r2SCAN+rVV10 with HSE06 band edges predicts that the Se self-interstitial (Se(i)) in Zr3Sn2Se8 in C2/m, no. 12 (at the chemical potential limit most favorable to the defect) (remark: further charges may be stable) has an E_form at the VBM (q = 0) of 0.65 eV and an E_form at the VBM (q = -2) of 3.03 eV.

r2SCAN+rVV10 with HSE06 band edges predicts that the Ba self-interstitial (Ba(i)) in Ba3P2Se8 in P21/c, no. 14 (at the chemical potential limit most favorable to the defect) (remark: further charges may be stable) has an E_form at the VBM (q = +2) of 1.22 eV and an E_form at the VBM (q = 0) of 3.65 eV.

r2SCAN with HSE06 band edges gives Si-site P (P(Si)) in Cu2SiSe3 in Cc, no. 9 (at the chemical potential limit most favorable to the defect) an E_form at the VBM (q = +1) of 1.20 eV, an E_form at the VBM (q = 0) of 1.64 eV and an E_form at the VBM (q = -1) of 2.48 eV.

r2SCAN with HSE06 band edges predicts that Li on Be's site in ZnBeSe2 in I-42d (in the growth that favours it most) (remark: further charges may be stable) has an E_form at the VBM (q = 0) of 1.31 eV and an E_form at the VBM (q = -1) of 1.54 eV.